crystal & space group & case & theory & remark & result & measured \\
\hline
Ni3Ga & I4/mmm & - & DFT (PBEsol) & - & θ$_{D}$ from elastic constants 429.0 K & - \\
Hg3S2Te & Cc & P1 order & Stillinger-Weber (force field) & - & Hill-averaged shear modulus G$_{H}$ 18.97 GPa; E$_{VRH}$ 51.24 GPa; frequency of the highest optical mode at Γ in the computed cell 341.4 1/cm; energy difference ΔE with respect to the Imm2 ordered configuration 0.679 meV per atom; Poisson's ratio (Voigt–Reuss–Hill average) 0.351; longitudinal sound velocity v$_{l}$ (polycrystalline) 3.224 km s⁻¹ & - \\
ordered Mg$_{0.2}$Zn$_{0.8}$S$_{0.6}$Se$_{0.4}$ & No. 160 & - & vdW-DF-cx & - & electron band mass 0.15 m_e & - \\
V & No. 223 & - & HSE06 hybrid DFT & - & calculated electronic band gap 0.00 eV & V (phase not stated): band gap = 0 eV (metallic, no gap) \\
Ti$_{5}$Cr & No. 65 & - & DFT-LDA & doubtful: it includes the strain energy of another functional's geometry & E$_{f}$ 0.05 eV per atom & - \\
YReNi$_{4}$ & No. 216 & - & PET-OMat-S (machine-learned potential) & - & E$_{f}$ -0.01 eV per atom & - \\
Y$_{2}$Ni$_{4}$AlSi$_{3}$ & No. 115 & - & BEEF-vdW & - & volume 15.3 Å3/atom & - \\
La4PtSeS2 & Imma & Imma order with 62% unlike pairs & r2SCAN meta-GGA & - & ρ 6.839 g/cm3; mean NN distance 2.964 Å; a-axis lattice constant 8.358 Å; lattice parameter b 12.17 Å; length of lattice vector c 8.531 Å & - \\
Rh$_{7}$Zn & No. 225 & - & N12 & - & bulk modulus B$_{0}$ 249 GPa & - \\
ordered SnS$_{1.5}$Se$_{0.25}$Te$_{0.25}$ & No. 160 & [11-20]–[0001] shear strain: +1.8% & r2SCAN meta-GGA & - & calculated minimum vertical band gap 0.527 eV & - \\
Pt$_{2}$NiAgCo$_{8}$ & No. 10 & - & MACE-MPA-0 (machine-learned potential) & - & Hill-averaged shear modulus G$_{H}$ 89.74 GPa; E$_{VRH}$ 234.0 GPa; Poisson's ratio (Voigt–Reuss–Hill average) 0.304; longitudinal sound velocity v$_{l}$ (polycrystalline) 5.277 km s⁻¹; isotropic aggregate V$_{S}$ 2.802 km s⁻¹; θ$_{D}$ from elastic constants 402.3 K & - \\
MoPdTe4 & P21/c & - & optB88-vdW & - & near-Fermi-level density of states (DOS, window half-width ≈ 0.4 eV) 0.653 states/eV per atom & - \\